Simulation summary

A neutral Hf-on-Zr antisite in HfZr2V2N5 in R-3m (40-atom cell, from the pure elements) was studied in PBEsol (remark: doubtful: the cells may be in different spin or electronic states, so their differences needn't come from the stated change), where its formation energy equals -0.2 eV. Within PET-OMat-S (machine-learned potential), a Cd-for-Ag substitution (site 2 of 2) in monoclinic Ag1 O2 Pt1 in P2/m (1 in 6) is found to have a ΔE_sub of -0.7 eV.